[WC] In2Ga3AlP6 (P-4m2): calculated lowest direct band-gap energy E_dir = 1.199 eV
[HISS] HfW2O8 (hafnium tungstate) (No. 164): calculated lowest direct band-gap energy E_dir = 6.141 eV
[HSE06] CdPbSSe (No. 156), lattice parameters set to CdHgSSe values: calculated lowest direct band-gap energy E_dir = 1.809 eV
[DD-RSH-CAM] KClF2 (No. 166): calculated lowest direct band-gap energy E_dir = 9.268 eV
[HSE06] Ag2CdSnSeSTe2 (No. 8): calculated lowest direct band-gap energy E_dir = 0.477 eV
[PBE0-1/3] magnesium zinc nitride Mg2ZnN2 (No. 139), -2% [100] uniaxial strain: calculated lowest direct band-gap energy E_dir = 2.507 eV
[HISS] MgCdZnTe2Se (C2): calculated lowest direct band-gap energy E_dir = 2.472 eV
[PBE0] AlIn3NP3 (No. 8), applied [100]–[010] shear of +2.4%: calculated lowest direct band-gap energy E_dir = 1.101 eV, elastic strain energy = 1.281 meV atom⁻¹, shearing stress (τ) = 0.808 GPa
[SCAN] gold niobium telluride Au3NbTe4 (No. 215): calculated lowest direct band-gap energy E_dir = 1.284 eV
[LAK] Ag2ZnGeSeTe3 (No. 8), lattice parameters set to Ag2CdGeSeTe3 values (remark: doubtful: the gap is so narrow that the bands may be crossed or inverted): calculated lowest direct band-gap energy E_dir = 0.081 eV
[evGW@r2SCAN] strontium aluminum phosphide SrAl2P2 (No. 194): calculated lowest direct band-gap energy E_dir = 2.313 eV
[HSEsol] InBNP (R3m), at 15 GPa: calculated lowest direct band-gap energy E_dir = 1.111 eV